First-principles data

According to the RPA on the rivals' mixture (on r2SCAN's orbitals), Sr3Ni4Ge4 (space group Immm) has an energy above the rivals' mixture by the RPA of 29 meV per atom.
According to the RPA on the rivals' mixture (on r2SCAN's orbitals), Ti3SiN (space group Cmcm) has an energy above the rivals' mixture by the RPA of -31 meV per atom.
According to the RPA on the rivals' mixture (on r2SCAN's orbitals), Zr3SnO8 (space group P-43m) has an energy above the rivals' mixture by the RPA of 36 meV per atom.
At the the RPA on the rivals' mixture (on r2SCAN's orbitals) level, LuZrN2 (space group R-3m) shows an energy above the rivals' mixture by the RPA of 14 meV per atom.